Calculated properties

## (1 1 1) L21 Co2HfAl surface, top layer half a layer of Hf, then Co
r²SCAN results
work function Φ: 3.2 eV

## CaGeO3 wollastonite in P-1, triclinic, lanthanum on the calcium site, site multiplicity 2, Wyckoff letter i, coordinates 0.26, 0.43, 0.71
r2SCAN with HSE06 band edges results
300 K emission peak width (FWHM) for capture of a VBM hole by the 0 charge state: 0.92 eV

## La3Au4Zn4 intermetallic in Immm, orthorhombic, (0 1 1) face, top layer LaZn, then Au
r²SCAN results
work function Φ: 3.0 eV

## SrY2Si3O10 in P-1, triclinic, nitrogen on the oxygen site, site multiplicity 2, Wyckoff letter i, coordinates 0.24, 0.89, 0.49
DD-RSH-CAM results
(0/-) acceptor level above the valence band: 4.25 eV
(0/-) acceptor level below the conduction band: 4.60 eV

## ordered Hg0.5Zn0.5S in Pmn21, orthorhombic, mercury-site vacancy, Δμ at the growth limit of lowest defect ΔH_f
r2SCAN with HSE06 band edges results
remark: further charges may be stable
ΔE_f(q = +4) with the Fermi energy at the VBM: 0.91 eV
ΔE_f(q = +2) with the Fermi energy at the VBM: 0.53 eV
ΔE_f(q = 0) with the Fermi energy at the VBM: 1.60 eV
ΔE_f(q = -2) with the Fermi energy at the VBM: 2.85 eV

## Sb0.5Ta1.5O5 in C2/c, monoclinic, configurationally random alloy
r²SCAN results
average volume per atom: 12 Å³ per atom

## monoclinic HfO2 in P21/c, monoclinic, pair made of yttrium on the hafnium site and silicon on the hafnium site
r²SCAN results
remark: some electrons of Si_Hf–Y_Hf(-3) may be the host's own; some electrons of Si_Hf(-2) may be the host's own
pair binding energy (energy cost of separating the pair) for Si_Hf′′ + Y_Hf′ -> (Si_Hf-Y_Hf)′′′: -0.15 eV

## (1 0 1) ordered Cd0.5Zn0.5SnAs2 surface in I-4, tetragonal, top layer half a layer of As, then Zn, As and Sn, from the bulk band edges
HSE results
ionization potential: 4.9 eV

## InTa(PO4)2(SO4) in Cc, monoclinic, fluorine on the oxygen site, 4a position with (x, y, z) = (0.49, 0.4, 0.68)
HSE results
remark: further charges may be stable
(+/0) donor level above the valence band: 4.27 eV
(+/0) donor level below the conduction band: 0.78 eV
(0/-) acceptor level above the valence band: 4.98 eV
(0/-) acceptor level below the conduction band: 0.06 eV

## cesium lithium aluminum fluoride Cs2LiAl3F12 in R-3m, rhombohedral, magnesium on the lithium site
r2SCAN with HSE06 band edges results
number of unpaired electrons (q = +1): 0.00
number of unpaired electrons (q = 0): 1
number of unpaired electrons (q = -1): 0.00

## Li2GeO3 in Cmc21, orthorhombic, fluorine on the oxygen site, at (0.15, 0.18, 0.4) on the 8b Wyckoff position
HSE results
(+/-) transition level above the valence band: 4.13 eV
(+/-) transition level below the conduction band: 1.54 eV

## LaNiSn intermetallic in Pnma, orthorhombic, Ni–Sn exchange defect, charge: 0
r²SCAN results
defect formation energy E_form of a closely spaced antisite pair: 1.68 eV